Simulation summary

HSE06-D3(BJ)//r²SCAN+rVV10 with a ωB97M-V cluster correction run on otherwise H-saturated Ge(110), reaction AsH3(g) → AsH2* + H* (dissociative adsorption) at two bonded surface atoms (bare Ge and bare Ge), 1.36 nm² supercell (remark: not checked against measurements) finished: adsorption energy before reaction (negative if bound) = -0.75 eV, reaction energy (from the separated reactants to the product) = -1.93 eV